* NiPt5Cu4Ga2 [C2/m]: DFT-PBEsol cell volume per atom 13.2 Å³/atom